Computed values

Task: estimate the HSE result for an O vacancy with 2 N in place of 2 O beside it near the interface of amorphous SiO2 on amorphous InGaZnO4 (0.3 Å into the amorphous SiO2 from interface 1) (remark: one site in one model; involves a charge at which two N have bonded as N2 or its anion; the defect moves or rebonds away from this site).
Answer: net spin polarization N↑ − N↓ in charge state +4 0.00 μB

Task: estimate the RPBE result for Al1 N1 Ti2 (space group #194) (MAX-phase structure, in tension along [10-10], other stresses relaxed).
Answer: Cauchy stress at 15% tensile strain 20.8 GPa, Cauchy stress at 17.5% tensile strain 21.5 GPa, Cauchy stress at 20% tensile strain 22.0 GPa, Cauchy stress at 22.5% tensile strain 22.0 GPa, Cauchy stress at 25% tensile strain 22.0 GPa and Cauchy stress at 27.5% tensile strain 21.9 GPa

Task: estimate the r²SCAN+rVV10//rev-vdW-DF2 result for Si<sub>2</sub>H<sub>6</sub>* on Ni/Si-terminated NiSi(111) precovered with 1.7 CH<sub>2</sub>CHCH<sub>2</sub>/nm² (1.16 nm² cell) (remark: the same calculation in rev-vdW-DF2 missed its lab check on clean surfaces; an adsorbed state may be short-lived; it may split as it lands; it binds differently on the clean surface).
Answer: change in adsorption energy relative to the clean surface (positive = weaker binding) 0.13 eV

Task: estimate the rev-vdW-DF2 result for the band of the Si-O stretch of OH bonded to Si (mixed with the bend of OH bonded to Si; motion of the slab's own bonds; 7 modes per cell) at the reacting site after the step O-MoOCl3* + NH3 → O-MoOCl2(NH2)* + HCl (earlier: MoOCl4 binds at O-H and loses Cl as HCl) on α-cristobalite SiO2(101) with 4.9 single silanols per nm² (1.6 nm² cell) (remark: such values missed their lab check in r2SCAN+rVV10; the product may have lower forms).
Answer: mean harmonic wavenumber weighted by IR intensity 881 1/cm

Task: estimate the ωB97M-V/SMD//B3LYP-D4 result for the Si(C<sub>2</sub>H<sub>5</sub>)(CH<sub>3</sub>)<sub>2</sub>-OSiH<sub>3</sub> cluster (model of a silylated oxide or low-k film) undergoing Si-O bond scission by water in aqueous solution (3 further explicit waters, in pure water, direct path with no adduct) (remark: this method missed its lab check; the change with temperature is unreliable).
Answer: effective activation Gibbs energy at 80 °C (maximum rise above the lowest preceding minimum, reactants included) 144.0 kJ/mol, log10 of the Eyring rate constant per bond (s⁻¹) in pure water at 80 °C -8.4, effective activation Gibbs energy at 160 °C (maximum rise above the lowest preceding minimum, reactants included) 155.6 kJ/mol and log10 of the Eyring rate constant per bond (s⁻¹) in pure water at 160 °C -5.8

Task: estimate the DD-r²SCAN result for Se on As's site next to a vacancy of As in zinc-blende GaAs (space group F-43m) (net spin 1 μB at charge -1 and 0 μB at charge -2, in a metastable form at charge -1) (remark: one charge is never the lowest (negative U); the same atoms are lower as another defect; it has rearranged away from the named sites).
Answer: E(1−/2−) - E<sub>VBM</sub> 0.61 eV and E<sub>CBM</sub> - E(1−/2−) 0.74 eV

Task: estimate the LAK on r²SCAN geometries result for an O atom (bonded to 2 In and 1 Ga; 2.86 Å from the defect) at an O vacancy with one H 4.1 Å away (charge -1; as H on metal; the missing O was bonded to 2 Ga and 1 Zn; the metals nearest to the vacant site are In at 2.0 Å, In at 2.1 Å, In at 2.4 Å, Ga at 2.8 Å and Ga at 3.5 Å) in amorphous InGaZnO4 (remark: such values missed their lab check; a learned potential made the glass; it may ionize in a larger cell; metals trap two of the electrons, and in HSE06 such forms are almost never as stable as charge +1).
Answer: C_Q (e²qQ/h) of ¹⁷O -4.40 MHz

Q: What does r²SCAN ΔSCF on r²SCAN+rVV10 geometries give for a Si atom (in C3H9Si; bonded to 3 C, and to O of the surface) of reacted SiHMe3 (split into C3H9Si (on O) and OH (with O from the slab, with no bond to the surface)) on bare Cu2O(111) (coverage 0.81 per nm²) (remark: its lab check passed, but had no case like this; another termination may be more stable; the surface is metastable, as it has a lower form; includes a rearrangement of the slab; other products may be lower)?
A: The Si 2p3/2 core ionization energy (relative to the vacuum level of the surface with no adsorbate, calibrated using one experimental peak) is 106.50 eV.